Calculated properties

| formula | symmetry | system | method | specific surface energy [J m-2] |
|---|---|---|---|---|
| (100)-oriented orthorhombic Zn3Ti2O7 surface | No. 36 | - | r²SCAN | 1.11 |
| (110)-oriented orthorhombic Li2MgH4 surface | No. 65 | - | r²SCAN+rVV10 | 0.31 |
| (11-2)-oriented monoclinic CuCdAlTe3 surface | No. 8 | - | r²SCAN | 0.38 |
| (010)-oriented orthorhombic Pr4As3Se surface | No. 65 | - | r²SCAN | 0.66 |
| (221)-oriented tetragonal TaZn2Al surface | No. 123 | - | r²SCAN | 2.07 |
| (121)-oriented orthorhombic Lu3Cu4Si4 surface | No. 71 | - | r²SCAN | 1.51 |
| (15-1)-oriented monoclinic MgPd3Sn surface | No. 15 | - | r²SCAN | 1.20 |
| (411)-oriented orthorhombic Sr3Cu4Zn4 surface | No. 71 | - | r²SCAN | 0.73 |
| chalcopyrite ZnSnAs2 | I-42d | (116) surface | r²SCAN | 0.74 |
| Sr3SiO | Pnma | (001) surface | r²SCAN | 0.68 |
| (101)-oriented orthorhombic MgAgAs surface | No. 62 | - | r²SCAN | 0.66 |
| (013)-oriented orthorhombic Au2ZnAl2 surface | No. 59 | - | r²SCAN | 1.11 |